Simulation summary

* amorphous SiO2 with 4.1 OH per nm², band of the bend of OH bonded to Si (mixed with the motion of the slab's own bonds; Si-O stretch of OH bonded to Si; the 2nd highest in wavenumber of 3 such; one mode per cell) at the reacting site before the step O-H* + Si(nPr)(OMe)3 → O-Si(OMe)3* + C3H8, 1.5 nm² cell: rev-vdW-DF2 (remark: such values missed their lab check in r2SCAN+rVV10; one small patch, and a learned potential made the glass; less sure, as it couples to atoms that were held) harm. freq. 851 cm^-1